DFT results

FeMnSi in P6₃/mcm by a learned potential, on a structure that the potential relaxed and DFT didn't => volume by a learned potential, on a structure that it relaxed and DFT didn't 11.86 Å³ per atom, formation energy by a learned potential, on a structure that it relaxed and DFT didn't -0.179 eV per atom, energy above rivals by a learned potential, on a structure that it relaxed and DFT didn't 138 meV per atom
BaCu6Al5 in I-42d by a learned potential, on a structure that the potential relaxed and DFT didn't => volume by a learned potential, on a structure that it relaxed and DFT didn't 15.59 Å³ per atom, formation energy by a learned potential, on a structure that it relaxed and DFT didn't -0.249 eV per atom, energy above rivals by a learned potential, on a structure that it relaxed and DFT didn't 9 meV per atom